Calculated properties

product complex of the gas-phase ligand exchange Mo(CH2CHCH2)Cp(CO)2 + SiCl4 → MoCpCl(CO)2 + SiCl3CH2CHCH2, singlet; r²SCAN-D4//ωB97X-D3(BJ) (remark: not checked against measurements); enthalpy at 298 K with respect to the infinitely separated reactants 4.5 kJ mol⁻¹
amorphous In-Zn oxide (In:Zn = 1:5), O atom (bonded to 1 In and 3 Zn; 3.21 Å from the defect) at an O vacancy holding two H (charge +2; as one H on metal and a hydroxyl; the missing O was bonded to 4 Zn; nearest metals Zn at 1.9 Å, Zn at 2.0 Å, Zn at 2.2 Å, Zn at 2.4 Å and Zn at 2.7 Å); DFT (r2SCAN) (remark: not checked against measurements; a learned potential made the glass; without the cell's charged background, about 0.2 eV higher per unit of positive charge; with the core hole its sign may differ); initial-state chemical shift of the O 1s binding energy from its mean in the defect-free film -0.10 eV; initial-state O 1s core-level binding energy shift relative to the same atom in the defect-free structure -0.10 eV
the reaction Al(C2H5)3* → Al(C2H5)2* + C2H5* on Al-terminated θ-CuAl2(001) precovered with 1.1 iPr-amd per nm², 1.83 nm² cell, iPr-amd: N,N'-diisopropylacetamidinate; rev-vdW-DF2 (remark: this method missed its lab check on clean surfaces' barriers; no saddle was found on the path; the clean surface's cell may differ in width); difference in the proposed energy profile's maximum, precovered minus clean surface, with the gas phase as energy zero 0.02 eV
Ru solute at the fcc Ir Σ3 (111)[1-10] STGB (coherent twin), substituting for Ir, 5.21 solute atoms per nm²; LAK + Landauer transport (remark: the same calculation in r2SCAN missed its lab check on pure metals' clean boundaries; the solute hardly binds there; the solute's site lies off the boundary plane; may not be converged); change in specific resistance relative to the clean grain boundary 0.0368 fΩ m²; resistance–area product (RA) 0.136 fΩ m²; ⟨R⟩, average electron reflection probability 20.2 %; G/A (Landauer) 1.483 ×10¹⁵ S/m²
substitutional Be on the Ti site in amorphous Ti42Si8N50, mean over sites; RPBE on r²SCAN geometries (remark: not checked against measurements; a learned potential made the glass; only 1 site gave a value; sites were chosen for an easy hop of the host's atom); vacancy-mechanism activation energy referenced to Ti self-diffusion, ΔEm − Eb with Eb positive for attraction -1.05 eV
Os in P6_3/mmc, substitutional lithium; optB86b-vdW on r²SCAN geometries (remark: not checked against measurements); dissolution energy of Li, referenced to bulk Li 1.28 eV
4H-SiC in P6_3mc, fluorine–boron complex (F_i–B_C), 4H polytype, charge +2, on the C site with 4 Si at 1.89 Å; DFT (r2SCAN) (remark: such values missed their lab check); initial-state EB(defective) − EB(pristine) for C 1s, averaged over 4 atoms 3.0 Å from the defect center 0.88 eV; initial-state EB(defective) − EB(pristine) for C 1s, averaged over 2 atoms 3.1 Å from the defect center 1.27 eV; C 1s BE(defective) − BE(pristine), initial state only, 2-atom mean for the lower-valued of 2 kinds of site at 3.3 Å from the defect centre 0.65 eV; mean C 1s BE shift vs. defect-free bulk in the initial-state approximation (2 atoms 3.3 Å from the defect centre, higher-valued of 2 groups at this distance) 0.72 eV; initial-state C 1s core-level binding energy shift relative to the pristine crystal for an atom 4.8 Å from the defect center 1.33 eV
fluorinated monoclinic HfO2(-111) with a surface F density of 18.3 × 10¹⁴ cm⁻², surface Hf atom (bonded to 4 F and 4 O; 2.2 Å below the adsorbate-free surface's top heavy atom) beside intact adsorbed dicobalt hexacarbonyl tert-butylacetylene, coverage 0.76 per nm²; r²SCAN+rVV10 (remark: the surface is metastable, as it has a lower form; a bond of the surface opens); minimum Hf–F bond length 1.89 Å; largest bonded Hf–F distance 2.24 Å; minimum Hf–O bond length 2.10 Å; largest bonded Hf–O distance 2.39 Å
Zr2Si in I4/mcm, vacancies created by randomly removing Zr atoms, 6.2 per 100 lattice sites, or 9% of the Zr sites, begun with parallel moments, atoms at rest, averaged over directions; PBEsol + Kubo-Greenwood (remark: from only one cell; not fully relaxed; relaxed without spin); residual resistivity ρ_↑ of the spin channel parallel to the initial magnetic moments 270 μΩ-cm; single-spin-channel residual resistivity ρ0 (spin antiparallel to the initial magnetisation) 270 μΩ-cm
otherwise H-passivated Si(111) surface, reaction I* + H* → HI(g) (recombinative desorption) at two neighbouring top atoms (Si-I and Ge-H), 1.15 nm² cell; rev-vdW-DF2//r²SCAN+rVV10 (remark: r2SCAN+rVV10 missed its lab check on barriers; no saddle was found); barrier height 2.97 eV
gaseous Y(NHMe)3, name: tris(methylamido)yttrium; ωB97M-V//ωB97X-D3(BJ); N(2p) character of the hole left by vertical ionisation 83 %; H(1s) character of the hole left by vertical ionisation 11 %; rms radius of the orbital vacated by ionization without geometry relaxation 2.0 Å
ordered Ga0.5Al0.5Sb in P-4m2, potassium substitutional on gallium, an ordered alloy; DD-RSH-CAM (remark: a further charge may be stable); most positive thermodynamically stable charge state 0.00 e; lowest stable charge state -2 e
amorphous TiO2 network, one N2 molecule; PBE0-D3(BJ) on r²SCAN+rVV10 geometries (remark: not checked against measurements; a learned potential made the glass; in some cells the gas only turns or shifts at the saddle, or the barrier is only a lower bound for its path, or a lower path may be missing, or one of the path's saddles is unconfirmed, so the barrier may be too low); gas permeation barrier, taken as the maximum insertion energy along the easiest path through the glass with respect to the free gas (median of 5 supercells) 4.01 eV; energy barrier for diffusion along the easiest path through the glass (highest point minus lowest-energy site, median of 5 supercells) 2.83 eV
amorphous gallium-zinc oxide (1:1 Ga:Zn), Ga atom (bonded to 4 O; 3.60 Å from the defect) at interstitial H (charge -1; as a hydroxyl; nearest metals Zn at 2.4 Å, Zn at 2.5 Å, Ga at 2.6 Å, Ga at 2.8 Å and Zn at 3.0 Å); DFT (r2SCAN) (remark: such values missed their lab check; a learned potential made the glass; metals trap two of the electrons; includes a lasting rearrangement of the glass); quadrupole interaction constant C_Q of the ⁷¹Ga nucleus -16.3 MHz; asymmetry parameter of the nuclear quadrupole interaction 0.80
hydroxylated α-cristobalite SiO2(101) with 4.9 single silanols per nm², reaction O-SnMe(NMe2)2* + O3 → O-Sn(NMe2)2(OOOMe)* (oxidant's insertion; following O-H* + SnMe(NMe2)3 → O-SnMe(NMe2)2* + HNMe2; the grafted Sn is bonded to one O of the surface), 1.63 nm² cell; rev-vdW-DF2//r²SCAN+rVV10 (remark: not checked against measurements; a spin crossing wasn't calculated; a structure isn't fully relaxed; its electronic state is in doubt; one determinant describes ozone poorly; the surface has already gained unpaired spins); activation energy from the adsorbed state 0.94 eV
bixbyite Y2O3, silicon–silicon complex (Si_Y–Si_Y), charge +2, C1 symmetry, local vibrational mode: the 6th highest of 8, mainly a stretch of O-Si; DFT (r2SCAN) (remark: its lab check passed, but had no case like this); harmonic vibrational wavenumber 761 cm^-1; harmonic frequency with ³⁰Si replacing ²⁸Si at both Si sites of the defect 754 cm^-1